Simulation summary

We ran rev-vdW-DF2 on r2SCAN+rVV10 geometries on the reaction Si-CH3 + HF → Si-F + CH4 of one molecule with one Si-CH3 bond in porous OSG (SiCOH) with CH3/Si = 2/3 (Si27C18O45H54 cell) (one representative site, d(Si–C) = 1.84 Å, attacked Si bound to 3 O + 1 C, leaving C to 3 H + 1 Si, ∠Si–C–X = 110°, 111°, 112°) (remark: not checked against measurements; the glass is a bond-switching model) and found that its energy of the molecule beside the bond before it reacts (relative to the free gas and the empty glass) is -0.46 eV.

We ran r2SCAN+rVV10 on the reaction Si-CH3 + H2 → Si-H + CH4 of one molecule with one Si-CH3 bond in organosilicate glass (SiCOH) with CH3/Si = 1/3 (Si30C10O55H30 model) (one representative site, d(Si–C) = 1.84 Å, attacked Si bound to 3 O + 1 C, leaving C to 3 H + 1 Si, ∠Si–C–X = 111°, 111°, 111°) (remark: not checked against measurements; the glass is a bond-switching model) and found that its energy of the molecule beside the bond before it reacts (relative to the free gas and the empty glass) is -0.06 eV.